Task: estimate the hybrid DFT (HSE06) result for cubic TiMo<sub>4</sub>Cu [F-43m] (remark: doubtful: it includes the strain energy of another functional's geometry).
Answer: E<sub>f</sub> 0.47 eV atom⁻¹

Task: estimate the AM05 result for trigonal CsK<sub>2</sub>I<sub>3</sub> [P-3m1].
Answer: E<sub>f</sub> -1.55 eV atom⁻¹

Task: estimate the rSCAN result for cubic Rb<sub>2</sub>AgLuF<sub>6</sub> [Fm-3m] (remark: doubtful: it includes the strain energy of another functional's geometry).
Answer: E<sub>f</sub> -3.15 eV atom⁻¹

Q: What does AM05 give for WMg6 [Fm-3m] (remark: doubtful: it includes the strain energy of another functional's geometry)?
A: The E<sub>f</sub> is 0.39 eV atom⁻¹.